First-principles data

[PBEsol on r2SCAN+rVV10 geometries] polar orthorhombic Hf₀.₅Zr₀.₅O₂(001) thin film (space group Pca2_1) with silicon-terminated MoSi₂(001) top and bottom electrodes shorted together, 8 cation planes thick, ordered alloy, tetragonal MoSi2 strained to fit the film, abrupt single-domain model, polarization counted from cubic fluorite, polarized from bottom to top, with one O vacancy in the outermost layer at the bottom interface, one per 53 Å², neutral cell (remark: not checked against measurements): E_f(vacancy) (vs. O₂ at 0 K, uncorrected) = 3.94 eV
[PBEsol on r2SCAN+rVV10 geometries] slab of Pca2_1 Hf₀.₅Zr₀.₅O₂(111) in contact on both sides with the (111) surface of short-circuited rhodium electrodes, 6 cation planes thick, ordered alloy, fcc Rh strained to fit the film, abrupt single-domain model, polarization counted from cubic fluorite, polarized from bottom to top, with one O vacancy in the outermost layer at the top interface, one per 45 Å², neutral cell (remark: not checked against measurements): E_f(vacancy) (vs. O₂ at 0 K, uncorrected) = 3.30 eV
[PBEsol with a finer k-mesh on r2SCAN+rVV10 geometries] short-circuited Mo(110)/Hf₀.₅Zr₀.₅O₂(001)/Mo(110) capacitor with a polar Pca2_1 film, 8 cation planes thick, ordered alloy, bcc Mo strained to fit the film, abrupt single-domain model, polarization counted from cubic fluorite, polarized from bottom to top, with one O vacancy between cation planes 7 and 8 from the bottom, on a site that is fourfold in the bulk, one per 79 Å², neutral cell (remark: not checked against measurements): E_f(vacancy) (vs. O₂ at 0 K, uncorrected) = 5.54 eV
[LDA on r2SCAN+rVV10 geometries] shorted metal-ferroelectric-metal structure of Pca2_1 Hf₀.₅Zr₀.₅O₂(001) with O-terminated RuO₂(100) as top and bottom electrodes, 8 cation planes thick, ordered alloy, rutile RuO2 strained to fit the film, abrupt single-domain model, polarization counted from cubic fluorite, polarized from bottom to top, with one O vacancy in the outermost layer at the top interface, one per 79 Å², neutral cell (remark: not checked against measurements; an energy is sensitive to spin; the film became distorted at an interface): E_f(vacancy) (vs. O₂ at 0 K, uncorrected) = 3.32 eV
[r2SCAN+rVV10] short-circuited Ir(110)/Hf₀.₅Zr₀.₅O₂(001)/Ir(110) capacitor with a polar Pca2_1 film, 8 cation planes thick, ordered alloy, fcc Ir strained to fit the film, abrupt single-domain model, polarization counted from cubic fluorite, polarized from bottom to top, with one O vacancy in the outermost layer at the top interface, one per 79 Å², neutral cell (remark: not checked against measurements; includes a change in the film far from the defect): E_f(vacancy) (vs. O₂ at 0 K, uncorrected) = 3.74 eV
[spin-polarized r2SCAN+rVV10 on geometries relaxed without spin] a shorted capacitor of polar (Pca21) Hf0.5Zr0.5O2 (001) between Ti-ended TiN(111) electrodes, 8 cation planes thick, ordered alloy, rock-salt TiN strained to fit the film, abrupt single-domain model, polarization counted from cubic fluorite, polarized from bottom to top, with one O vacancy between cation planes 6 and 7 from the bottom, on a site that is fourfold in the bulk, one per 79 Å², neutral cell (remark: not checked against measurements; the film became distorted at an interface): E_f(vacancy) (vs. O₂ at 0 K, uncorrected) = 6.16 eV
[LDA on r2SCAN+rVV10 geometries] a shorted capacitor of polar (Pca21) HfO2 (111) between Ru(0001) electrodes, 6 cation planes thick, hcp Ru strained to fit the film, abrupt single-domain model, polarization counted from cubic fluorite, polarized from bottom to top, with one O vacancy in the outermost layer at the bottom interface, one per 45 Å², neutral cell (remark: not checked against measurements): E_f(vacancy) (vs. O₂ at 0 K, uncorrected) = 3.93 eV
[PBEsol on r2SCAN+rVV10 geometries] a shorted capacitor of polar (Pca21) Hf0.5Zr0.5O2 (111) between Pt(111) electrodes, 6 cation planes thick, ordered alloy, fcc Pt strained to fit the film, abrupt single-domain model, polarization counted from cubic fluorite, polarized from bottom to top, with one O vacancy just above cation plane 1 from the bottom (by its place in the cubic fluorite), on a site that is fourfold in the bulk, one per 45 Å², neutral cell (remark: not checked against measurements; an electrode reconstructed): E_f(vacancy) (vs. O₂ at 0 K, uncorrected) = 3.40 eV
[PBEsol on r2SCAN+rVV10 geometries] a shorted capacitor of polar (Pca21) ZrO2 (111) between Ru(0001) electrodes, 6 cation planes thick, hcp Ru strained to fit the film, abrupt single-domain model, polarization counted from cubic fluorite, polarized from bottom to top, with one O vacancy in the outermost layer at the top interface, one per 46 Å², neutral cell (remark: not checked against measurements): E_f(vacancy) (vs. O₂ at 0 K, uncorrected) = 3.76 eV
[spin-polarized r2SCAN+rVV10 on geometries relaxed without spin] shorted metal-ferroelectric-metal structure of Pca2_1 Hf₀.₅Zr₀.₅O₂(001) with O-terminated IrO₂(100) as top and bottom electrodes, 8 cation planes thick, ordered alloy, rutile IrO2 strained to fit the film, abrupt single-domain model, polarization counted from cubic fluorite, polarized from bottom to top, with one O vacancy in the outermost layer at the top interface, one per 79 Å², neutral cell (remark: not checked against measurements; the film became distorted at an interface): E_f(vacancy) (vs. O₂ at 0 K, uncorrected) = 3.19 eV
[PBEsol on r2SCAN+rVV10 geometries] short-circuited RhAl(110)/Hf₀.₅Zr₀.₅O₂(001)/RhAl(110) capacitor with a ferroelectric Pca2_1 film, 8 cation planes thick, ordered alloy, CsCl-type RhAl strained to fit the film, abrupt single-domain model, polarization counted from cubic fluorite, polarized from bottom to top, with one O vacancy in the outermost layer at the bottom interface, one per 79 Å², neutral cell (remark: not checked against measurements): E_f(vacancy) (vs. O₂ at 0 K, uncorrected) = 3.19 eV
[r2SCAN+rVV10] a shorted capacitor of polar (Pca21) Hf0.5Zr0.5O2 (111) between Ru(0001) electrodes, 6 cation planes thick, ordered alloy, hcp Ru strained to fit the film, abrupt single-domain model, polarization counted from cubic fluorite, polarized from bottom to top, with one O vacancy just above cation plane 1 from the bottom (by its place in the cubic fluorite), on a site that is fourfold in the bulk, one per 45 Å², neutral cell (remark: not checked against measurements): E_f(vacancy) (vs. O₂ at 0 K, uncorrected) = 5.00 eV, Bader electron transfer from the defect to the bottom electrode atoms = 0.81, Bader electron transfer ΔN (defect → top-electrode atoms) = 0.04